DFT results

According to DFT-LDA, SiO₂ [P6₂22] (remark: doubtful) has a directionally averaged hole effective mass (harmonic mean) of 2.704 m_e.

At the HSE06 hybrid DFT level, LiAgPbSe2 [P2/c] shows a computed VBM–CBM gap of 1.20 eV.

According to HISS, Mn₂Pt₁₀AsP [I4/mmm] (spins alternating (101) planes) has a total magnetic moment per atom of 0.00 μB/atom.

According to HSE06 hybrid DFT, Na₂In₂S₃Te [C2] has an E_f of -0.90 eV per atom.

According to MACE-MPA-0 (machine-learned potential), intermetallic CaCu₂Ga [R3̄m] has a mean atomic volume of 19.6 Å³/atom.

At the DFT-LDA level, NbV₂CrN₄ (niobium vanadium chromium nitride) [Cmmm] (remark: doubtful: it includes the strain energy of another functional's geometry) shows an E_f of -1.08 eV per atom.

At the HSE06 hybrid DFT level, intermetallic Hf₂Ti₂Al₃ [P6/mmm] shows a density of states N(E) averaged over approximately EF ± 0.2 eV of 0.300 states/eV per atom.

According to DFT (PBEsol), GaSe2 [P1] (+1.6% uniaxial strain along [100]) has an electron band mass of 0.15 m_e.

According to DFT (PBEsol), TiRh4Al5 [P4/mmm] (-1.5% biaxial strain in the (001) plane) has a density of states N(E) averaged over approximately EF ± 0.2 eV of 0.329 states/eV per atom, an E_strain of 5.154 meV atom⁻¹ and a ⟨σ∥⟩ (tension positive) of -3.898 GPa.

At the HISS level, CrB-type MnB (-1.6% biaxial strain in the (010) plane) shows a computed VBM–CBM gap of 0.00 eV. When unstrained MnB (Pnma) is measured, the band gap is 0 eV (a metal, no gap).

At the MACE-MPA-0 (machine-learned potential) level, MgCdZnTe3 [P63mc] shows a GH of 14.31 GPa, a VRH-averaged elastic modulus E of 38.10 GPa, an elastic tensor component C11 of 57.88 GPa, an elastic tensor component C12 of 30.79 GPa, an elastic tensor component C13 of 22.93 GPa and an elastic tensor component C33 of 69.80 GPa.

According to SCAN+rVV10, intermetallic RhNiAl₂ [Fm3̄m] has an E_f of -1.00 eV per atom.